Calculations on Mg2GeSiN4 in Pc with r2SCAN yield a total magnetic moment per atom of 0.00 μB per atom.